SiC (space group P63mc), C-site Cl at the Si core of the vacancy-type Frank partial dislocation, 4H polytype, Burgers vector 1/4[0001], line along ⟨11-20⟩, fault plane (0001), lowest core structure found, one defect per 12.3 Å of line by dielectric-dependent r2SCAN hybrid on r2SCAN geometries (remark: the same calculation in r2SCAN missed its lab check in Si; an electronic state is unsure) → Eb to the dislocation (Eb > 0 attractive), EF at midgap, q_core = +1, q_bulk = +3 2.99 eV
AlAs (space group F-43m), B_Al substitutional defect at a 90° Shockley partial with As core, Burgers vector 1/6⟨112⟩, line along ⟨110⟩, glide plane (111), core structure: glide set, with the double-period reconstruction, one defect per 16.1 Å of line by r2SCAN meta-GGA (remark: this method missed its lab check in Si) → binding energy to the dislocation in charge state 0 (positive = attractive) 0.46 eV
Si (space group Fd-3m), Au_i at the 90° Shockley partial, Burgers vector 1/6⟨112⟩, line along ⟨110⟩, glide plane (111), core structure: glide set, with the single-period reconstruction, one defect per 15.4 Å of line by r2SCAN meta-GGA (remark: this method missed its lab check; the clean core has a lower form, which was corrected for) → binding energy to the dislocation in charge state +1 (positive = attractive) 1.51 eV, binding energy to the dislocation in charge state 0 (positive = attractive) 1.53 eV, binding energy to the dislocation in charge state -1 (positive = attractive) 2.10 eV
InP (space group F-43m), Ni_In at the P-core Lomer edge dislocation, Burgers vector 1/2⟨110⟩, line along ⟨110⟩, glide plane (001), core structure: 5/7 ring, one defect per 16.7 Å of line by HSE06 on r2SCAN geometries (remark: the same calculation in r2SCAN missed its lab check in Si; includes the potential of a charged line, which depends on the cell; the crystal between the cell's cores is strongly sheared) → binding energy to the dislocation in charge state -1 (positive = attractive) 0.80 eV
GaAs (space group F-43m), O_As at the As core of the Lomer edge dislocation, Burgers vector 1/2⟨110⟩, line along ⟨110⟩, glide plane (001), core structure: 5/7 ring, one defect per 16.0 Å of line by r2SCAN meta-GGA (remark: this method missed its lab check in Si; includes the potential of a charged line, which depends on the cell; the crystal between the cell's cores is strongly sheared) → segregation energy to the dislocation with EF at VBM + 0.24 eV, sign chosen so that positive means attraction 1.43 eV, segregation energy to the dislocation with EF at VBM + 0.37 eV, sign chosen so that positive means attraction 1.43 eV
AlN (space group P63mc), Al-site Ge at a c-type TSD, Burgers vector [0001], line along [0001], lowest core structure found, one defect per 10.0 Å of line by r2SCAN meta-GGA (remark: this method missed its lab check in Si) → segregation energy to the dislocation with EF at VBM + 1.18 eV, sign chosen so that positive means attraction 0.39 eV, segregation energy to the dislocation with EF at VBM + 3.33 eV, sign chosen so that positive means attraction 2.51 eV
GaP (space group F-43m), interstitial nickel at the 90° Shockley partial with an phosphorus core, Burgers vector 1/6⟨112⟩, line along ⟨110⟩, glide plane (111), core structure: glide set, with the double-period reconstruction, one defect per 15.4 Å of line by r2SCAN meta-GGA (remark: this method missed its lab check in Si; includes the potential of a charged line, which depends on the cell) → segregation energy to the dislocation with EF at VBM + 0.45 eV, sign chosen so that positive means attraction 0.81 eV, segregation energy to the dislocation with EF at VBM + 1.15 eV, sign chosen so that positive means attraction 1.90 eV
Ge (space group Fd-3m), Ge-site B impurity at the 90-degree Shockley partial dislocation, Burgers vector 1/6⟨112⟩, line along ⟨110⟩, glide plane (111), core structure: glide set, with the single-period reconstruction, one defect per 16.1 Å of line by r2SCAN meta-GGA (remark: this method missed its lab check in Si) → segregation energy to the dislocation with EF at VBM + 0.02 eV, sign chosen so that positive means attraction 0.40 eV, segregation energy to the dislocation with EF at VBM + 0.25 eV, sign chosen so that positive means attraction 0.40 eV